HSE06 gives the (0 0 1) surface plane of orthorhombic MoNa2O8PY in Ibca, orthorhombic (outermost layer 2 O, subsurface Mo, from the bulk band edges) an E_vac − E_CBM of 2.93 eV.
HSE06 predicts that an O_N center in rhombohedral CN2OSr2 in R-3m, rhombohedral has an E(+/-) - E_VBM of 3.14 eV and an E_CBM - E(+/-) of 1.78 eV.
HSE06 predicts that the (1 0 -1) surface plane of monoclinic Al2Ca2HMnO13Si3 in P21/m, monoclinic (outermost layer half a plane of Al, subsurface O, from the bulk band edges) has an E_vac − E_CBM of 3.62 eV.
r2SCAN+rVV10 gives the (2 0 -1) surface plane of monoclinic chromium tantalum selenide (CrTa2Se6) in C2/m, monoclinic (outermost layer 3 Se, subsurface CrTa2) an out-of-plane displacement of outer selenium atoms (positive away from the slab centre) of 0.00 Å.
r2SCAN+rVV10 with HSE06 band edges predicts that a La_Hg center in cinnabar (mercury sulfide) in P3221, trigonal has an E(+/-) - E_VBM of 2.02 eV and an E_CBM - E(+/-) of 0.19 eV.
DD-RSH-CAM predicts that a Ge_i center in calcium metagermanate wollastonite in P-1, triclinic (remark: further charges may be stable) has an E(4+/2+) - E_VBM of 3.15 eV, an E_CBM - E(4+/2+) of 4.77 eV, an E(2+/0) - E_VBM of 5.61 eV and an E_CBM - E(2+/0) of 2.31 eV.
r²SCAN gives the (1 0 0) surface plane of monoclinic Mg-Pd-Zn compound Mg8Pd2Zn in C2/m, monoclinic (outermost layer half a plane of Mg, subsurface Mg and Mg) a work function of 3.38 eV.
HSE06 predicts that the (0001) surface plane of rhombohedral scandium tungsten oxide (Sc6WO12) in R-3, rhombohedral (outermost layer 3 O, subsurface 3 O and 3 Sc, from the bulk band edges) has an E_vac − E_CBM of 3.07 eV.